Relaxed structures from a DFT study of Cr on Ge's site at the perfect screw dislocation in Ge (Fd-3m)

They can include metastable forms and reference structures, such as a clean host or a free molecule. Learned potentials proposed many of the starting structures, and made any amorphous part.

The defect in the dipole's cell (CrGe575, net moment 3.9 μB), relaxed in r2SCAN:
576
Lattice="21.2816 -19.7002 2.0054 20.7081 19.7002 -2.014 0 0 16.0607" pbc="T T T"
Ge 30.174 10.249 -0.995
Ge 27.84 9.475 -0.763
Ge 13.864 6.911 -0.666
Ge 13.864 9.372 -0.73
Ge 25.525 6.192 -0.559
Ge 16.184 10.209 -0.586
Ge 23.174 10.283 -0.564
Ge 25.485 13.588 -0.602
Ge 18.554 6.139 -0.493
Ge 20.869 6.981 -0.48
Ge 20.856 9.442 -0.523
Ge 16.176 12.671 -0.544
Ge 23.164 12.746 -0.51
Ge 18.493 13.508 -0.468
Ge 18.588 3.679 -0.347
Ge 18.466 15.968 -0.321
Ge 20.774 16.821 -0.305
Ge 14.189 -0.473 0.044
Ge 16.448 0.379 -0.039
Ge 40.793 0.396 0.023
Ge 20.714 19.278 -0.04
Ge 5.837 0.471 0.087
Ge 30.081 0.508 0.3
Ge 14.115 -2.938 0.371
Ge 27.966 -2.848 0.445
Ge 5.715 2.92 0.374
Ge 36.069 3.614 0.418
Ge 33.758 2.74 0.548
Ge 8.047 3.674 0.625
Ge 11.835 -3.876 0.668
Ge 8.046 6.153 0.724
Ge 30.446 -6.994 0.844
Ge 11.825 -6.296 0.75
Ge 31.356 6.962 0.892
Ge 10.358 9.428 0.992
Ge 31.36 9.426 0.96
Ge 9.472 -6.989 1.089
Ge 10.359 6.96 1.081
Ge 32.762 -6.194 1.19
Ge 29.008 6.253 1.227
Ge 12.69 10.215 1.231
Ge 29.007 3.825 1.313
Ge 26.678 10.286 1.293
Ge 32.572 -3.757 1.413
Ge 7.061 -2.776 1.442
Ge 12.752 2.801 1.397
Ge 15.048 6.111 1.39
Ge 17.358 9.405 1.439
Ge 24.35 9.469 1.426
Ge 26.673 12.756 1.353
Ge 14.999 13.493 1.449
Ge 15.07 3.647 1.543
Ge 22.044 6.166 1.535
Ge 17.369 6.944 1.487
Ge 24.36 7.008 1.46
Ge 19.676 10.244 1.484
Ge 19.663 12.704 1.533
Ge 21.977 13.545 1.522
Ge 4.746 -3.643 1.569
Ge 26.718 2.911 1.588
Ge 34.96 -2.98 1.651
Ge 10.753 -0.567 1.673
Ge 19.765 2.857 1.696
Ge 22.072 3.705 1.674
Ge 21.944 16.004 1.672
Ge 26.652 0.45 1.915
Ge 17.543 -0.452 2.03
Ge 34.931 -0.521 1.952
Ge 24.392 -0.402 1.983
Ge 2.288 0.439 1.994
Ge 12.97 0.372 1.959
Ge 19.845 0.401 1.977
Ge 37.26 0.354 2.024
Ge 6.972 -0.341 2.117
Ge 20.034 -16.848 2.289
Ge 22.34 -15.991 2.303
Ge 22.247 -3.698 2.291
Ge 17.597 -2.911 2.272
Ge 24.559 -2.851 2.323
Ge 22.318 -13.533 2.436
Ge 19.957 -7.001 2.434
Ge 22.272 -6.158 2.437
Ge 15.288 -3.755 2.38
Ge 29.3 -3.651 2.412
Ge 37.247 2.811 2.377
Ge 4.546 3.745 2.387
Ge 17.655 -12.77 2.484
Ge 24.631 -12.692 2.507
Ge 17.649 -10.306 2.532
Ge 24.628 -10.234 2.535
Ge 19.967 -9.463 2.483
Ge 15.301 -6.214 2.523
Ge 15.336 -13.615 2.582
Ge 26.94 -6.941 2.588
Ge 10.623 -2.893 2.614
Ge 12.986 -9.5 2.742
Ge 26.941 -9.392 2.668
Ge 12.988 -7.048 2.744
Ge 32.557 3.626 2.684
Ge 29.251 -6.101 2.755
Ge 9.2 3.009 2.758
Ge 32.548 6.098 2.819
Ge 30.179 0.499 2.975
Ge 9.101 0.599 3.046
Ge 30.177 10.261 3.025
Ge 33.96 -7.028 3.225
Ge 8.298 -6.132 3.168
Ge 30.22 2.939 3.226
Ge 11.548 6.12 3.158
Ge 8.313 -3.656 3.286
Ge 11.551 3.647 3.307
Ge 27.853 7.007 3.293
Ge 13.859 9.407 3.286
Ge 27.847 9.47 3.277
Cr 31.415 -2.724 3.357
Ge 13.87 6.94 3.354
Ge 16.185 10.22 3.43
Ge 23.17 10.275 3.448
Ge 25.48 13.576 3.4
Ge 18.546 6.131 3.519
Ge 25.529 6.194 3.463
Ge 20.863 6.974 3.531
Ge 20.852 9.436 3.488
Ge 16.173 12.681 3.466
Ge 23.161 12.737 3.501
Ge 18.489 13.517 3.549
Ge 36.258 -3.745 3.613
Ge 3.539 -2.838 3.637
Ge 16.264 2.819 3.609
Ge 25.553 3.734 3.592
Ge 38.572 -2.912 3.705
Ge 23.246 2.888 3.702
Ge 18.577 3.669 3.663
Ge 18.461 15.979 3.696
Ge 20.768 16.826 3.716
Ge 28 -0.357 3.852
Ge 38.528 -0.453 3.962
Ge 3.378 -0.393 3.991
Ge 21.015 -0.422 4.013
Ge 16.309 0.371 3.982
Ge 23.302 0.432 3.981
Ge 40.83 0.402 4.004
Ge 20.693 19.281 4.001
Ge 13.988 -0.488 4.093
Ge 33.934 0.388 4.097
Ge 5.636 0.46 4.068
Ge 23.523 -16.806 4.282
Ge 18.853 -16.036 4.33
Ge 18.77 -3.73 4.295
Ge 21.078 -2.879 4.266
Ge 18.792 -6.19 4.435
Ge 25.816 -3.646 4.374
Ge 14.111 -2.938 4.385
Ge 28.176 -2.804 4.42
Ge 5.714 2.925 4.39
Ge 36.076 3.656 4.449
Ge 18.832 -13.572 4.47
Ge 25.814 -13.496 4.516
Ge 21.149 -12.723 4.454
Ge 21.144 -10.26 4.493
Ge 23.464 -9.416 4.528
Ge 16.477 -7.03 4.517
Ge 23.46 -6.951 4.469
Ge 14.167 -12.792 4.638
Ge 16.48 -9.491 4.556
Ge 25.784 -6.112 4.557
Ge 11.778 -3.689 4.644
Ge 31.781 -0.598 4.59
Ge 33.762 2.817 4.61
Ge 28.135 -12.672 4.686
Ge 14.165 -10.335 4.699
Ge 28.139 -10.211 4.692
Ge 7.992 3.866 4.678
Ge 30.479 -6.924 4.834
Ge 11.78 -6.169 4.751
Ge 8.004 6.288 4.753
Ge 30.465 -9.398 4.935
Ge 31.363 6.942 4.895
Ge 31.358 9.411 4.969
Ge 10.364 9.454 4.997
Ge 9.465 -6.971 5.115
Ge 10.356 6.988 5.083
Ge 32.816 -6.143 5.183
Ge 32.86 -3.673 5.199
Ge 29.052 6.129 5.247
Ge 12.687 10.251 5.254
Ge 26.66 10.309 5.302
Ge 7.07 -2.817 5.422
Ge 12.762 2.761 5.443
Ge 29.066 3.644 5.353
Ge 15.048 6.094 5.399
Ge 24.344 9.469 5.441
Ge 26.655 12.767 5.37
Ge 22.036 6.169 5.548
Ge 17.368 6.937 5.502
Ge 24.352 7.007 5.473
Ge 17.359 9.402 5.45
Ge 19.678 10.242 5.497
Ge 19.669 12.704 5.543
Ge 15.008 13.498 5.47
Ge 21.986 13.548 5.534
Ge 4.751 -3.663 5.569
Ge 26.728 2.906 5.601
Ge 15.078 3.624 5.561
Ge 35.145 -2.918 5.656
Ge 9.068 0.553 5.687
Ge 19.757 2.858 5.705
Ge 22.065 3.709 5.683
Ge 21.956 16.01 5.683
Ge 26.862 0.455 5.884
Ge 17.538 -0.456 5.992
Ge 35.206 -0.455 5.979
Ge 6.854 -0.388 5.981
Ge 24.536 -0.393 5.991
Ge 19.823 0.401 5.96
Ge 37.456 0.393 6.039
Ge 12.85 0.326 6.123
Ge 2.286 0.436 6.062
Ge 20.048 -16.843 6.296
Ge 22.353 -15.992 6.312
Ge 22.278 -3.686 6.296
Ge 17.589 -2.912 6.275
Ge 24.604 -2.843 6.328
Ge 22.332 -13.531 6.448
Ge 15.283 -3.76 6.397
Ge 37.29 2.835 6.382
Ge 4.542 3.743 6.399
Ge 17.665 -12.75 6.503
Ge 24.647 -12.686 6.521
Ge 17.657 -10.29 6.549
Ge 24.642 -10.225 6.55
Ge 19.974 -9.45 6.501
Ge 19.967 -6.989 6.452
Ge 15.3 -6.219 6.529
Ge 22.284 -6.146 6.454
Ge 15.348 -13.587 6.61
Ge 26.969 -6.937 6.606
Ge 29.332 -3.635 6.625
Ge 9.2 2.879 6.623
Ge 12.98 -9.5 6.726
Ge 26.968 -9.405 6.679
Ge 12.978 -7.038 6.707
Ge 32.519 3.638 6.74
Ge 29.294 -6.108 6.787
Ge 10.621 -3.022 6.776
Ge 32.53 6.111 6.848
Ge 30.174 10.247 7.033
Ge 10.721 -0.611 7.059
Ge 31.763 -0.568 7.125
Ge 8.276 -6.129 7.192
Ge 31.69 -3.002 7.225
Ge 11.527 6.118 7.16
Ge 33.956 -6.979 7.251
Ge 8.27 -3.659 7.334
Ge 11.51 3.643 7.286
Ge 27.842 7.019 7.253
Ge 13.863 9.379 7.281
Ge 27.84 9.472 7.259
Ge 30.206 2.873 7.404
Ge 13.863 6.916 7.354
Ge 16.184 10.21 7.442
Ge 25.484 13.587 7.427
Ge 18.553 6.14 7.536
Ge 25.528 6.187 7.467
Ge 20.869 6.981 7.548
Ge 20.855 9.443 7.507
Ge 23.174 10.283 7.465
Ge 16.179 12.671 7.48
Ge 23.163 12.747 7.52
Ge 36.3 -3.746 7.644
Ge 3.561 -2.842 7.642
Ge 16.281 2.826 7.634
Ge 25.548 3.728 7.604
Ge 18.496 13.509 7.562
Ge 38.596 -2.904 7.745
Ge 23.238 2.887 7.706
Ge 18.587 3.68 7.681
Ge 18.482 15.968 7.717
Ge 20.785 16.822 7.732
Ge 23.292 0.428 7.942
Ge 38.541 -0.45 8.032
Ge 3.518 -0.393 8.014
Ge 20.988 -0.421 7.997
Ge 27.872 -0.386 8.029
Ge 33.903 0.345 7.961
Ge 16.447 0.379 7.988
Ge 40.82 0.408 8.05
Ge 20.721 19.278 7.992
Ge 14.188 -0.474 8.072
Ge 5.836 0.471 8.116
Ge 23.517 -16.804 8.307
Ge 18.882 -16.012 8.341
Ge 18.767 -3.724 8.3
Ge 21.079 -2.877 8.266
Ge 18.784 -6.185 8.448
Ge 25.773 -3.658 8.408
Ge 14.111 -2.939 8.398
Ge 30.069 0.572 8.409
Ge 5.715 2.92 8.403
Ge 18.85 -13.555 8.482
Ge 25.813 -13.498 8.541
Ge 21.162 -12.714 8.464
Ge 21.152 -10.255 8.505
Ge 23.468 -9.415 8.541
Ge 16.468 -7.027 8.534
Ge 23.462 -6.955 8.485
Ge 28.097 -2.819 8.534
Ge 36.086 3.637 8.452
Ge 16.476 -9.488 8.572
Ge 25.783 -6.12 8.57
Ge 33.776 2.775 8.593
Ge 14.154 -12.774 8.658
Ge 14.149 -10.305 8.714
Ge 28.132 -10.205 8.741
Ge 11.832 -3.876 8.695
Ge 8.047 3.672 8.654
Ge 28.126 -12.659 8.753
Ge 11.824 -6.297 8.779
Ge 8.046 6.152 8.753
Ge 30.47 -6.958 8.872
Ge 31.354 6.971 8.923
Ge 30.467 -9.426 8.962
Ge 10.359 9.422 9.021
Ge 31.359 9.432 8.991
Ge 9.471 -6.99 9.117
Ge 10.36 6.955 9.108
Ge 32.787 -6.161 9.245
Ge 28.993 3.864 9.342
Ge 28.999 6.281 9.256
Ge 12.697 10.19 9.254
Ge 26.678 10.284 9.319
Ge 32.785 -3.686 9.367
Ge 12.751 2.801 9.424
Ge 15.047 6.11 9.412
Ge 26.673 12.754 9.381
Ge 7.058 -2.777 9.473
Ge 17.368 6.943 9.516
Ge 24.361 7.006 9.486
Ge 17.356 9.405 9.469
Ge 24.35 9.468 9.454
Ge 19.675 10.243 9.514
Ge 15.009 13.481 9.482
Ge 4.743 -3.644 9.6
Ge 26.714 2.918 9.62
Ge 15.069 3.646 9.569
Ge 22.044 6.166 9.563
Ge 19.661 12.703 9.566
Ge 21.976 13.544 9.554
Ge 35.114 -2.937 9.652
Ge 10.752 -0.568 9.702
Ge 19.763 2.857 9.723
Ge 22.072 3.704 9.699
Ge 21.942 16.002 9.712
Ge 26.637 0.453 9.937
Ge 35.017 -0.487 9.972
Ge 24.379 -0.397 10.014
Ge 2.293 0.438 10.027
Ge 12.969 0.371 9.987
Ge 19.844 0.401 10.001
Ge 17.541 -0.451 10.056
Ge 6.969 -0.342 10.148
Ge 37.325 0.376 10.051
Ge 20.047 -16.836 10.318
Ge 22.35 -15.982 10.333
Ge 22.243 -3.697 10.312
Ge 17.594 -2.911 10.293
Ge 24.55 -2.845 10.345
Ge 15.286 -3.754 10.405
Ge 37.265 2.826 10.407
Ge 4.545 3.739 10.417
Ge 22.326 -13.523 10.466
Ge 17.664 -12.759 10.515
Ge 24.64 -12.682 10.537
Ge 19.971 -9.458 10.512
Ge 19.959 -6.997 10.462
Ge 22.273 -6.155 10.465
Ge 15.346 -13.598 10.614
Ge 17.653 -10.298 10.562
Ge 24.639 -10.221 10.566
Ge 26.961 -6.917 10.629
Ge 15.3 -6.212 10.552
Ge 10.623 -2.894 10.643
Ge 26.955 -9.376 10.702
Ge 29.317 -3.646 10.681
Ge 32.554 3.645 10.72
Ge 12.986 -9.497 10.773
Ge 12.987 -7.046 10.773
Ge 29.299 -6.12 10.818
Ge 9.199 3.005 10.787
Ge 32.547 6.112 10.852
Ge 30.085 0.61 11.012
Ge 9.1 0.596 11.076
Ge 30.176 10.264 11.056
Ge 33.98 -7.059 11.248
Ge 8.298 -6.133 11.197
Ge 11.547 6.112 11.187
Ge 8.313 -3.657 11.315
Ge 30.198 3.018 11.272
Ge 11.551 3.642 11.336
Ge 27.846 7.02 11.328
Ge 13.862 9.39 11.315
Ge 27.844 9.48 11.31
Ge 31.623 -2.888 11.38
Ge 13.872 6.926 11.382
Ge 25.482 13.573 11.43
Ge 18.545 6.131 11.548
Ge 25.525 6.199 11.494
Ge 20.852 9.434 11.518
Ge 16.184 10.214 11.463
Ge 23.171 10.273 11.477
Ge 16.17 12.676 11.506
Ge 23.162 12.735 11.531
Ge 16.262 2.821 11.638
Ge 25.545 3.74 11.621
Ge 20.863 6.973 11.559
Ge 18.486 13.514 11.584
Ge 36.278 -3.761 11.654
Ge 38.585 -2.916 11.747
Ge 3.538 -2.841 11.673
Ge 23.238 2.893 11.732
Ge 18.576 3.669 11.692
Ge 18.446 15.974 11.746
Ge 20.757 16.822 11.757
Ge 27.954 -0.341 11.901
Ge 38.544 -0.457 12.001
Ge 3.376 -0.396 12.026
Ge 21.004 -0.42 12.04
Ge 16.309 0.372 12.011
Ge 23.287 0.438 12.01
Ge 40.84 0.399 12.04
Ge 20.688 19.276 12.042
Ge 13.989 -0.487 12.123
Ge 33.967 0.366 12.086
Ge 5.634 0.456 12.101
Ge 23.523 -16.808 12.313
Ge 18.756 -3.731 12.317
Ge 21.057 -2.878 12.282
Ge 18.868 -16.026 12.362
Ge 25.738 -3.643 12.418
Ge 14.113 -2.937 12.413
Ge 31.749 -0.574 12.355
Ge 5.711 2.919 12.421
Ge 18.838 -13.565 12.501
Ge 25.809 -13.504 12.547
Ge 21.153 -12.72 12.484
Ge 21.144 -10.259 12.522
Ge 16.475 -7.029 12.547
Ge 23.453 -6.955 12.499
Ge 18.788 -6.19 12.463
Ge 28.054 -2.783 12.524
Ge 36.07 3.641 12.477
Ge 16.48 -9.489 12.586
Ge 23.462 -9.417 12.558
Ge 25.771 -6.11 12.589
Ge 33.752 2.796 12.631
Ge 14.169 -12.786 12.669
Ge 28.129 -12.687 12.716
Ge 14.165 -10.331 12.731
Ge 28.129 -10.23 12.726
Ge 11.779 -3.688 12.673
Ge 7.989 3.857 12.709
Ge 11.781 -6.168 12.782
Ge 7.999 6.275 12.784
Ge 30.462 -6.987 12.897
Ge 31.359 6.949 12.929
Ge 30.457 -9.448 12.977
Ge 10.359 9.423 13.038
Ge 31.357 9.416 13.001
Ge 9.465 -6.968 13.145
Ge 10.353 6.964 13.117
Ge 32.817 -6.304 13.236
Ge 32.812 -3.885 13.321
Ge 29.042 6.152 13.288
Ge 12.689 10.2 13.295
Ge 26.66 10.31 13.338
Ge 29.047 3.674 13.4
Ge 15.047 6.093 13.434
Ge 26.656 12.768 13.403
Ge 7.073 -2.819 13.454
Ge 12.762 2.761 13.474
Ge 17.369 6.935 13.534
Ge 24.35 7.009 13.506
Ge 17.359 9.399 13.484
Ge 24.343 9.469 13.472
Ge 19.679 10.24 13.528
Ge 14.994 13.486 13.51
Ge 4.755 -3.665 13.601
Ge 26.713 2.919 13.635
Ge 15.079 3.624 13.594
Ge 22.034 6.17 13.579
Ge 19.668 12.702 13.577
Ge 21.986 13.546 13.565
Ge 35.091 -2.953 13.66
Ge 9.069 0.551 13.719
Ge 19.755 2.859 13.736
Ge 22.062 3.711 13.715
Ge 21.957 16.008 13.716
Ge 26.827 0.471 13.93
Ge 17.536 -0.455 14.024
Ge 35.175 -0.489 14.001
Ge 6.855 -0.39 14.013
Ge 24.506 -0.388 14.023
Ge 19.82 0.402 13.993
Ge 2.281 0.431 14.098
Ge 37.433 0.366 14.065
Ge 12.852 0.325 14.154
Ge 20.049 -16.846 14.329
Ge 22.353 -15.997 14.344
Ge 22.221 -3.692 14.321
Ge 17.588 -2.911 14.306
Ge 15.283 -3.759 14.428
Ge 24.52 -2.841 14.352
Ge 37.276 2.812 14.412
Ge 4.537 3.735 14.431
Ge 22.328 -13.536 14.48
Ge 17.659 -12.758 14.533
Ge 19.967 -9.457 14.53
Ge 19.956 -6.996 14.481
Ge 22.269 -6.153 14.481
Ge 15.342 -13.598 14.64
Ge 24.641 -12.695 14.552
Ge 17.651 -10.297 14.579
Ge 24.632 -10.236 14.58
Ge 26.946 -6.956 14.634
Ge 15.3 -6.218 14.56
Ge 29.257 -3.661 14.643
Ge 26.956 -9.421 14.71
Ge 12.978 -7.036 14.739
Ge 9.2 2.876 14.656
Ge 12.98 -9.498 14.758
Ge 29.267 -6.136 14.826
Ge 10.626 -3.022 14.807
Ge 32.51 3.626 14.763
Ge 32.525 6.103 14.874
Ge 31.724 -0.665 14.991
Ge 10.723 -0.612 15.09
Ge 8.277 -6.128 15.224
Ge 11.527 6.112 15.197
Ge 33.965 -7.05 15.308
Ge 31.611 -3.082 15.258
Ge 11.511 3.638 15.321
Ge 27.841 7.021 15.298
Ge 8.274 -3.658 15.366
Ge 30.202 2.846 15.42
Ge 25.543 3.734 15.642
Ge 36.211 -3.757 15.698
Ge 3.562 -2.843 15.673
Ge 16.282 2.827 15.667
Ge 23.234 2.891 15.74
Ge 38.534 -2.918 15.784
Ge 3.519 -0.394 16.046
Ge 20.984 -0.421 16.032
Ge 33.836 0.295 15.957
Ge 23.285 0.432 15.983
Ge 38.506 -0.464 16.073
Ge 27.848 -0.4 16.051
Ge 23.512 -16.811 16.34
Ge 18.759 -3.725 16.337
Ge 21.067 -2.877 16.307
Ge 18.87 -16.028 16.371
Ge 25.68 -3.683 16.398
Ge 18.839 -13.57 16.513
Ge 21.152 -12.727 16.495
Ge 21.14 -10.268 16.535
Ge 23.441 -6.972 16.512
Ge 18.782 -6.187 16.48
Ge 25.806 -13.508 16.572
Ge 16.474 -9.492 16.603
Ge 23.454 -9.429 16.571
Ge 16.466 -7.03 16.565
Ge 25.754 -6.139 16.595
Ge 14.149 -12.781 16.688
Ge 14.147 -10.311 16.744
Ge 28.118 -12.674 16.783
Ge 28.119 -10.224 16.77
Ge 30.451 -9.452 16.991
